DFT results

DFT (r2SCAN) run on LuAuO₂ (space group #194) finished: calculated bandgap = 2.75 eV
DD-RSH-CAM with spin-orbit coupling run on CsAg₂I₃ (space group #4) finished: calculated bandgap = 4.13 eV
hybrid DFT (HSE06) run on Bi₄Te₃Se₃ (space group #160) finished: calculated bandgap = 0.63 eV
DFT (r2SCAN) run on Mn₉Ag₂Al₅ (space group #123) finished: calculated bandgap = 0.00 eV